We ran r2SCAN on r2SCAN+rVV10 geometries on a surface Ge atom (bonded to 3 Ge, and to N of the adsorbate; level with the adsorbate-free surface's top heavy atom) beside the adsorbed product of the step Ge-H* + SiMe3(NMe2) → Ge-NMe2* + SiHMe3 on hydrogen-passivated Ge(100)-2×1 surface with a single H on every dimer atom (θ = 0.78 nm⁻²) (remark: the product may have lower forms) and found that its Q_Bader of Ge (ground state) is 0.57 e and its Ge Bader charge (core-hole state, incl. hole charge) is 0.31 e.